First-principles data

With optB88-vdW, we obtain for ScNbAs (P4/nmm, no. 129) a density of states within about 0.2 eV of the Fermi energy of 0.618 states/eV per atom.
Calculations on HgCdSTe (R3m, no. 160) with DFT (r2SCAN) yield a C44 of 11.36 GPa, a Poisson's ratio (Hill) of 0.365, an isotropic aggregate VP of 3.158 km s⁻¹, a polycrystalline shear wave velocity of 1.454 km s⁻¹ and a ΘD (elastic) of 156.0 K.
Calculations on LaGa6Al (P4/mmm) with hybrid DFT (HSE06) yield an atomic volume of 20.3 A^3/atom.
Calculations on Fe2CrCSn (P4/mmm, no. 123) (-1.5% uniaxial strain along [001]) with hybrid DFT (HSE06) yield a calculated band-gap energy of 0.00 eV.
With hybrid DFT (HSE06), we obtain for PbZn2HgSe2Te2 (Cm, no. 8) a conduction-band effective mass of 0.42 m₀.
With DFT (r2SCAN), we obtain for BaAs2P (C2/m, no. 12) an orientationally averaged effective hole mass (harmonic average) of 0.535 m₀.
With MACE-MPA-0 (machine-learned potential), we obtain for BSi2P (I-42d) an atomic volume of 15.0 A^3/atom.
With TM, we obtain for SiPt (Pm-3m, no. 221) a density of states within about 0.4 eV of the Fermi energy of 0.347 states/eV per atom.
Calculations on Ir2NiGa (P4/mmm) with DFT (r2SCAN) yield a bulk modulus B of 274 GPa.
Calculations on TaWTi (Amm2) (on the lattice of TaWMo) with SG4 yield a density of states within about 0.2 eV of the Fermi energy of 1.141 states/eV per atom.
With DFT (PBEsol), we obtain for PdGa2 (I4/mcm) (remark: without LO-TO splitting) a highest-frequency Γ mode without LO–TO splitting of 252 cm-1.
With DFT (PBEsol), we obtain for Pb3ZnSeTe3 (Amm2, no. 38) an orientationally averaged effective hole mass (harmonic average) of 0.183 m₀, a shear modulus (VRH average) of 16.71 GPa, a VRH-averaged elastic modulus E of 42.95 GPa, a Poisson's ratio (Hill) of 0.285 and an isotropic aggregate VP of 2.702 km s⁻¹.
With OFR2, we obtain for PdPtF6 (R-3, no. 148) (+1% uniaxial strain along [0001]) a density of states within about 0.2 eV of the Fermi energy of 1.066 states/eV per atom.
With hybrid DFT (HSE06), we obtain for ZrAgIn (P6_3/mmc, no. 194) a formation energy of -0.23 eV per atom.
With DFT (PBEsol), we obtain for orthorhombic SrCuO2 (+3.6% shear strain between [010] and [001]) a lowest Γ-point phonon frequency excluding acoustic modes (imaginary reported as negative) of 83.12 cm-1.
Calculations on tin sesquisulfide (R-3m, no. 166) with DFT (LDA) yield a calculated band-gap energy of 0.00 eV. When Sn2S3 (Pnma) is measured, the band gap is 1.09 eV.